- tetragonal (P4mm) PbZr₀.₅Ti₀.₅O₃(001) sandwiched between short-circuited Au(001) electrodes, 16 cation planes thick, ending in (Zr,Ti)O2 below and PbO above, ordered alloy, fcc Au strained to fit the film, abrupt single-domain model, polarized toward the top interface, at the interface that the polarization points toward: r²SCAN+rVV10 (remark: not checked against measurements) areal density of contacts from the film's Pb to the electrode's Au 6.3 per nm², shortest length of contacts from the film's Pb to the electrode's Au 2.77 Å, mean length of contacts from the film's Pb to the electrode's Au 2.77 Å